Calculated properties

the first intermediate in the aqueous oxidation of the Si-Si bond of SiF3-SiF3 (a cluster model of silicon) by peracetic acid (3 further explicit waters, etchant at 1 mol/L, multistep oxidation; at this point: with the bond whole) was studied in B3LYP-D4/C-PCM, where its Si-Si bond distance (bond to the leaving group) equals 2.337 Å. the second intermediate in the aqueous oxidation of the Si-Si bond of Si(OH)3-SiH2CH3 (a cluster model of carbon-doped silicon) by peracetic acid (3 further explicit waters, etchant at 1 mol/L, multistep oxidation; at this point: adduct) was studied in B3LYP-D4/C-PCM, where its Si-Si bond distance (bond to the leaving group) equals 2.362 Å. Within ωB97X-D3(BJ), the transition state of the gas-phase addition Mo((CH3)3CN)2Cl2 + Si2H6 → Mo(SiH3NC(CH3)3)((CH3)3CN)(SiH3)Cl2 (singlet path) is found to have a length of the Si-Si bond being cleaved of 2.66 Å, a Mayer bond order of the scissile Si–Si bond of 0.49, a d(Mo–Si) of the forming bond of 2.67 Å, a Mayer's bond order for the nascent molybdenum-silicon bond of 0.59, a d(Si–N) of the forming bond of 2.06 Å and a Mayer's bond order for the nascent silicon-nitrogen bond of 0.53. the second transition state in the aqueous cleavage of the Si-Si bond of SiF3-SiH3 (a cluster model of silicon) by water (helped by NH3) (3 further explicit waters, etchant at 1 mol/L, associative path; at this point: Si-Si breaks) was studied in B3LYP-D4/C-PCM, where its Si-Si bond distance (bond to the leaving group) equals 3.353 Å and its imaginary frequency magnitude equals 119 cm^-1. the second transition state in the aqueous cleavage of the Si-Si bond of SiH2(OH)-SiH3 (a cluster model of silicon) by HF2⁻ with NH4⁺ (3 further explicit waters, etchant at 1 mol/L, its parts already together, associative path; at this point: Si-F forms) was studied in B3LYP-D4/C-PCM, where its Si-Si bond distance (bond to the leaving group) equals 2.393 Å, its imaginary frequency magnitude equals 157 cm^-1, its incipient Si–F bond length equals 2.165 Å and its angle θ between the incipient bond and the bond to the leaving group (LG) equals 171 degrees. the third intermediate in the aqueous cleavage of the Si-Si bond of Si(SiH3)(OH)2-SiH3 (a cluster model of silicon) by HF2⁻ (4 further explicit waters, etchant at 1 mol/L, associative path; at this point: with the bond broken and a new group on the center) was studied in B3LYP-D4/C-PCM, where its Si-Si bond distance (bond to the leaving group) equals 4.028 Å, its length of the new Si-F bond equals 1.628 Å and its angle between the newly formed bond and the leaving-group bond equals 148 degrees.